We ran HSE06+D3(BJ) on an O dangling bond (backed by three Hf) with F in place of the O near the interface of amorphous HfO2 on monolayer WS2 (d_int = 1.9 Å (in a-HfO₂, from interface #1)) (remark: one site in one model; shallow levels aren't counted) and found that its energetically favoured defect charge q throughout the energy gap of single-layer WS₂ is 0.00 e.